Simulation summary

| Crystal | Space group | Case | Method | Remark | Activation energy for Nb-vacancy-mediated diffusion at equilibrium under Nb-rich conditions, referenced to the most stable site [eV] | Q (V_Nb mechanism, equilibrium, N-rich, from the most stable site) [eV] |
|---|---|---|---|---|---|---|
| Nb2N | P-31m | dissolved Ge, rich limits set by the pure elements or spontaneous vacancies, ignoring other compounds | PBEsol on r²SCAN geometries | the same calculation in r2SCAN missed its lab check | 6.12 | 4.10 |